Computed values

When the gas-phase electron-impact dissociative ionization Ni(OAc) + e⁻ → Ni⁺ + OAc + 2e⁻ is calculated with B2GP-PLYP-D3(BJ)//ωB97X-D3(BJ) (remark: not checked against measurements), the reaction threshold energy from thermochemistry at 0 K is 11.62 eV.